PBEsol run on tetragonal Ga₄NAs₂Sb in I4̄2m, No. 121 (remark: doubtful: the gap is so narrow that the bands may be inverted) finished: average electron effective mass = 0.03 m_e
r²SCAN run on rhombohedral B₅P₃AsSb in R3m, No. 160 finished: average electron effective mass = 0.32 m_e
HSE06+D3(BJ) run on monoclinic ordered Zr₀.₅Ti₀.₅Se₁.₅S₁.₅ in Pm, No. 6 finished: average electron effective mass = 0.36 m_e
HSE06 run on orthorhombic MnCdTe₂ in Pmm2, No. 25 (remark: not the ground state) finished: average electron effective mass = 0.11 m_e
r²SCAN run on orthorhombic Pb₃ZrO₈ in C222, No. 21 finished: average electron effective mass = 0.28 m_e
r2SCAN+SOC run on InGaSeS in Pm finished: average electron effective mass = 0.40 m_e
r2SCAN+D3(BJ)-ATM run on tetragonal AuCs₅Br₄ in I4/mmm, No. 139 finished: average electron effective mass = 0.51 m_e
PBEsol run on orthorhombic ordered Cd₀.₆Zn₀.₄Se₀.₄S₀.₄Te₀.₂ in Imm2, No. 44 finished: average electron effective mass = 0.08 m_e
PBEsol run on rhombohedral TiMgSe₃ in R3̄, No. 148 (remark: doubtful: the gap is so narrow that the bands may be inverted) finished: average electron effective mass = 0.91 m_e
BLYP run on tetragonal CaCsRbH₄ in I4mm, No. 107 finished: average electron effective mass = 0.76 m_e
LDA run on monoclinic InK₂Br₅ in C2, No. 5 finished: average electron effective mass = 0.51 m_e
r2SCAN+rVV10 run on rhombohedral ordered Cs₁.₅K₀.₅Pb₂O₃ in R3, No. 146 finished: average electron effective mass = 0.39 m_e
LDA run on Pb6SiO8 in F-43m finished: average electron effective mass = 0.41 m_e
r²SCAN run on trigonal Sn₂TiSr₃O₉ in P3̄m1, No. 164 finished: average electron effective mass = 1.20 m_e
r2SCAN+D4 run on orthorhombic ordered Mg₀.₂Cd₀.₈S₀.₂Se₀.₈ in Imm2, No. 44 finished: average electron effective mass = 0.13 m_e
HSE06 run on monoclinic Hg₂CdMg₃Te₆ in C2/m, No. 12 finished: average electron effective mass = 0.16 m_e
TPSS run on monoclinic Cd₂SrC₃N₆ in C2/m, No. 12 (remark: doubtful) finished: average electron effective mass = 0.89 m_e
BEEF-vdW run on rhombohedral IrLiTe₂ in R3̄m, No. 166 finished: average electron effective mass = 0.48 m_e
mBEEF run on tetragonal aluminum monoxycarbide (Al₂CO) in I4̄2d, No. 122 finished: average electron effective mass = 0.38 m_e
LDA run on orthorhombic TlNa₃I₄ in Cmmm, No. 65 finished: average electron effective mass = 0.42 m_e
LAK run on trigonal InBaGeH in P3m1, No. 156 finished: average electron effective mass = 0.06 m_e
HSE06 run on monoclinic Cd₄Hg₂TeSSe₄ in Cm, No. 8 finished: average electron effective mass = 0.07 m_e
HISS run on tetragonal Ga₂GeS in I4̄2d, No. 122 finished: average electron effective mass = 0.11 m_e
PBEsol+U run on CsK4CuO2S in P4/mmm finished: average electron effective mass = 0.61 m_e
OFR2 run on PbZn3TeSSe2 in Cm finished: average electron effective mass = 0.25 m_e
optB86b-vdW run on monoclinic In₂ScYN₄ in P2/m, No. 10 finished: average electron effective mass = 0.24 m_e
LDA run on orthorhombic Al₆Mn₃V₂Nb in Imm2, No. 44 (remark: doubtful: the gap is so narrow that the bands may be inverted) finished: average electron effective mass = 0.65 m_e
r2SCAN+D3(BJ) run on monoclinic Ga₂Fr₂As₂O in C2/m, No. 12 finished: average electron effective mass = 0.27 m_e
PBEsol run on monoclinic KRbCsAt₃ in C2/m, No. 12 finished: average electron effective mass = 0.27 m_e
PBEsol run on monoclinic lithium metavanadate (LiVO₃) in Cm, No. 8 (remark: doubtful) finished: average electron effective mass = 1.95 m_e
HSE06 run on hexagonal BeCsAs in P6₃/mmc, No. 194 finished: average electron effective mass = 0.33 m_e
r²SCAN run on tetragonal Ca₂LiNS in P4/mmm, No. 123 finished: average electron effective mass = 0.41 m_e